1. Lu2S2Te (Immm), (010) surface, 5.2 Å film: HSE06 mean NN distance 2.651 Å, film thickness (nucleus to nucleus) 3.287 Å, closest atom–atom distance 2.549 Å
2. barium copper chromium arsenide (BaCuCrAs2) (I-4m2), (1 0 0) face, 8.1 Å thin film: PBEsol mean NN distance 2.560 Å, film thickness (nucleus to nucleus) 6.582 Å, closest atom–atom distance 2.310 Å
3. Ir2O2F3 (C2/c), (0 0 1) face, 13.6 Å thin film: r²SCAN mean NN distance 1.964 Å, film thickness (nucleus to nucleus) 13.50 Å, closest atom–atom distance 1.857 Å
4. MoSeTe (P63mc), 2D form, 1L: rev-vdW-DF2 mean NN distance 2.608 Å, vertical distance between the top and bottom atoms 3.493 Å, cell parameter a 3.415 Å
5. Zr2Pd4ZnAl (P-3m1), (10-10) surface, 7.4 Å film: r²SCAN mean NN distance 2.570 Å, film thickness (nucleus to nucleus) 6.035 Å, closest atom–atom distance 2.514 Å
6. Ta-Nb-Mo-Cr compound TaNbMoCr (F-43m), (1 1 0) face, 8.9 Å thin film: r²SCAN mean NN distance 2.643 Å, film thickness (nucleus to nucleus) 6.646 Å, closest atom–atom distance 2.601 Å
7. W-Ir-Al compound WIr2Al8 (Immm), (0 0 1) face, 16.5 Å thin film: r²SCAN mean NN distance 2.564 Å, film thickness (nucleus to nucleus) 15.04 Å, closest atom–atom distance 2.440 Å
8. Ba-Mg-Au compound BaMgAu2 (R-3m), (11-20) face, 14.1 Å thin film: r²SCAN mean NN distance 2.908 Å, film thickness (nucleus to nucleus) 11.85 Å, closest atom–atom distance 2.720 Å